Calculated properties

monoclinic BeMg3Te3S [#8] was studied in DFT (r2SCAN), where its volume equals 27.9 Å³ per atom.